Formula & Case & Theory & Remark & Effective correlation energy U [eV] \\
\hline
self-trapped-hole peroxide state (q = +2) in amorphous InGaZnO$_4$ quenched at 3 K/ps & on atoms within a few Å of an O site at the top of the valence band, originally bonded to Ga at 1.86 Å, Zn at 2.01 Å, Ga at 2.08 Å, Zn at 2.16 Å & HSE06 (relaxed in HSE06) & a learned potential made the glass; not checked against measurements, and a related check on crystals missed; one site in one model; includes a lasting rearrangement of the glass & -0.31 \\